Computed values

## Ta2C (space group P-3m1), Os on Ta's site, rich limits set by the pure elements or spontaneous vacancies, ignoring other compounds
PBEsol on r2SCAN geometries results
remark: not checked against measurements
heat of solution of bulk osmium at the Ta-rich limit: 1.69 eV
heat of solution of bulk osmium at the C-rich limit: 0.69 eV

## Mg interstitial in a-Zn2SiO4, charge state 0, averaged over the lowest-energy site in each cell
r²SCAN results
remark: not checked against measurements; a learned potential made the glass; charge or spin leaves the guest in some cells
dissolution energy relative to bulk Mg: -2.30 eV
solution energy (atomic Mg reference): -4.01 eV

## WN (space group Pm-3m), Ga on N's site
PBEsol on r2SCAN geometries results
remark: not checked against measurements
defect formation energy of dissolved Ga, chemical potentials set by bulk Ga and N2: 3.59 eV

## an extra Rh atom in phosphosilicate glass with one P to eight Si, charge +1, Fermi level at mid-gap, mean over cells' lowest sites
PBEsol on r2SCAN geometries results
remark: not checked against measurements; the glass is a bond-switching model
dissolution energy relative to bulk Rh: 4.33 eV
solution energy (atomic Rh reference): -2.34 eV

## cubic PtAl2 (platinum dialuminide) (space group Fm-3m, #225), one Br atom captured by the Pt monovacancy, Br coordinated by 8 Al, vacancy formation energy included, Br referenced to Br2 gas and removed Pt to elemental Pt
r²SCAN results
remark: not checked against measurements
solution energy without ZPE correction: 2.54 eV
E_sol (with ZPE): 2.55 eV

## hexagonal TaB2 (tantalum diboride) (space group P6/mmm, #191), one Cl atom captured by the Ta monovacancy, Cl coordination: 10 B + 2 Ta, incl. E_f of the Ta vacancy, μ_Cl from Cl2(g), μ_Ta from elemental Ta
r2SCAN+rVV10 on rescaled r2SCAN geometries results
remark: not checked against measurements; the real crystal is probably full of vacancies, unlike this ideal one
solution energy without ZPE correction: 6.76 eV
E_sol incl. r2SCAN ZPE: 6.80 eV

## orthorhombic ZrSi2 (zirconium disilicide) (space group Cmcm, #63), substitutional Ca impurity at the Zr site (CaZr)
PBEsol on r2SCAN geometries results
remark: not checked against measurements
solution energy of Ca relative to bulk Ca and bulk Zr: 1.77 eV

## cubic HfC (hafnium carbide) (space group Fm-3m, #225), substitutional Ru impurity at the Hf site (RuHf), chemical-potential range limited by precipitation of the pure elements or by vacancies forming spontaneously, without other compounds as competing phases
RPBE on r2SCAN geometries results
remark: not checked against measurements
heat of solution of bulk ruthenium at the Hf-rich limit: 3.22 eV
heat of solution of bulk ruthenium at the C-rich limit: 2.10 eV

## cubic RuSi (ruthenium monosilicide) (space group Pm-3m, #221), Br interstitial defect (Br(i)), energetically most favorable site, gaseous Br2 as the Br reservoir
PBEsol on rescaled r2SCAN geometries results
remark: not checked against measurements; the small cell strains the interstitial, raising its energy
solution energy without ZPE correction: 10.28 eV
E_sol incl. r2SCAN ZPE: 10.32 eV

## Ti interstitial in a-Al3O3N, q = +4, EF = Eg/2 above the VBM, average of the lowest-energy sites of all cells
HSE06 on r2SCAN geometries results
remark: not checked against measurements; a learned potential made the glass
solution energy (atomic Ti reference): -4.95 eV

## extra Rh atom in low-density amorphous SiO2, q = +1, EF = Eg/2 above the VBM, average of the lowest-energy sites of all cells
PBEsol on r2SCAN geometries results
remark: not checked against measurements; the glass is a bond-switching model
dissolution energy relative to bulk Rh: 4.77 eV
solution energy (atomic Rh reference): -1.90 eV

## cubic Mo (molybdenum) (space group Im-3m, #229), I–vacancy complex, I coordinated by 14 Mo, vacancy formation energy included, I from HI releasing H2
r2SCAN+rVV10 on rescaled r2SCAN geometries results
remark: not checked against measurements
solution energy without ZPE correction: 3.37 eV
E_sol incl. r2SCAN ZPE: 3.39 eV

## Rh interstitial in a-ZrSiO4, q = +3, EF = Eg/2 above the VBM, average of the lowest-energy sites of all cells
r²SCAN results
remark: not checked against measurements; a learned potential made the glass
dissolution energy relative to bulk Rh: 3.27 eV
solution energy (atomic Rh reference): -2.14 eV

## cubic TaC (tantalum carbide) (space group Fm-3m, #225), substitutional In impurity at the C site (InC)
optB86b-vdW on r2SCAN geometries results
remark: not checked against measurements
defect formation energy of dissolved In, carbon chemical potential from diamond, In from its bulk: 8.22 eV

## Sn interstitial in a-ZrO2, charge state 0, averaged over the lowest-energy site in each cell
PBEsol on r2SCAN geometries results
remark: not checked against measurements; a learned potential made the glass
dissolution energy relative to bulk Sn: 2.16 eV
solution energy (atomic Sn reference): -1.40 eV

## an extra Ti atom in hydrogenated amorphous silicon nitride (SiN:H) with 20% H, charge +2, Fermi level at mid-gap, mean over cells' lowest sites
DD-PBE0 on r2SCAN geometries results
remark: not checked against measurements; the glass is a bond-switching model
solution energy (atomic Ti reference): -3.76 eV

## SnO2 (amorphous), one He atom, energetically preferred site in one glass model, centered 2.34 Å from the nearest atom of the unperturbed network, closest approach He–O at 2.39 Å
PBE0-D3(BJ) on r2SCAN+rVV10 geometries results
remark: not checked against measurements; a learned potential made the glass
E_sol (vs. free gas, < 0 if bound): 0.28 eV

## tetragonal Ru2Al3 (space group I4/mmm, #139), substitutional Cr impurity at the Ru site (CrRu)
r²SCAN results
remark: not checked against measurements
solution energy of Cr relative to bulk Cr and bulk Ru: 1.30 eV

## Nb4N3 (space group I4/mmm), Ni on N's site, the lowest of the inequivalent sites
PBEsol on r2SCAN geometries results
remark: not checked against measurements
defect formation energy of dissolved Ni, chemical potentials set by bulk Ni and N2: 5.04 eV

## Al (space group Fm-3m), S trapped at a vacancy, S next to 9 Al, including the vacancy's formation, S taken from H2S with release of H2
r²SCAN results
remark: not checked against measurements
solution energy without ZPE correction: 1.02 eV
E_sol (with ZPE): 0.91 eV

## Mo3Si (space group Pm-3n), Ga on Mo's site, rich limits set by the pure elements or spontaneous vacancies, ignoring other compounds
PBEsol on r2SCAN geometries results
remark: not checked against measurements
heat of solution of bulk gallium at the Mo-rich limit: 1.73 eV
heat of solution of bulk gallium at the Si-rich limit: 1.24 eV

## tetragonal CuAl2 (copper dialuminide) (space group I4/mcm, #140), substitutional La impurity at the Al site (LaAl), chemical-potential range limited by precipitation of the pure elements or by vacancies forming spontaneously, without other compounds as competing phases
RPBE on r2SCAN geometries results
remark: not checked against measurements
heat of solution of bulk lanthanum at the Cu-rich limit: -0.33 eV
heat of solution of bulk lanthanum at the Al-rich limit: -0.10 eV

## extra silver atom in organosilicate glass (SiCOH) with one methyl group per three Si, charge state 0, averaged over the lowest-energy site in each cell
HSE06 on r2SCAN geometries results
remark: not checked against measurements; the glass is a bond-switching model
solution energy (atomic Ag reference): 0.09 eV

## Rh interstitial defect in hydrogenated amorphous silicon nitride with excess Si (SiN:H, 13 at.% H), q = +1, EF = Eg/2 above the VBM, average of the lowest-energy sites of all cells
HSE06 on r2SCAN geometries results
remark: not checked against measurements; the glass is a bond-switching model; the glass settled further in some cells
solution energy (atomic Rh reference): -3.81 eV